Calculated properties

Crystal; Space group; Method; Calculated minimum direct band gap [eV]
LiLa2CuO4; P4/mmm, No. 123; HSE06; 3.36